DFT results

Formula	System	Method	Remark	Average number of molecule–surface bonds [per molecule]	Bond length ⟨r(S_mol–Cu_surf)⟩ [Å]
clean Cu(100)	ordered monolayer of the thiol C2H6S (R-SH → RS* + ½ H2, R = ethyl), 3.94 molecules per nm², 1 per cell	rev-vdW-DF2	without the metal adatoms that real thiolates bind	4	2.34